First-principles data

AuNdAs₂ [Pnma] by DFT-r2SCAN → avg. Bader vol. (Nd) 19.4 Å3, avg. Bader vol. (Au) 20.1 Å3, avg. Bader vol. (As) 24.1 Å3
VInZn₂O₆ [C2/c] by DFT-r2SCAN → electric field gradient Vzz at Zn -5.40 ×10²¹ V/m², zinc electric field gradient (EFG) asymmetry parameter 0.95, abs(CQ) for Zn 15.9 MHz, highest-frequency Zn NQR line 4.25 MHz, electric field gradient Vzz at In 26.2 ×10²¹ V/m², indium electric field gradient (EFG) asymmetry parameter 0.70